When the polar dissociation of an isolated Ru(CO)2(N2) molecule to Ru(CO)2⁻ and N2⁺ by electron impact is calculated with CCSD(T)//ωB97X-D3(BJ) (remark: not checked against measurements), the thermodynamic threshold (T = 0 K) is 15.04 eV.

When the gas-phase reaction SnF2Cl2 → SnFCl2 + F is calculated with a collision-limit estimate on ωB97M(2)//PBE0-D3(BJ) (remark: not checked against measurements), the upper bound on log10(k∞/s⁻¹) at 200 °C is -32.5, the upper bound on log10(k∞/s⁻¹) at 300 °C is -23.8 and the upper bound on log10(k∞/s⁻¹) at 400 °C is -17.7.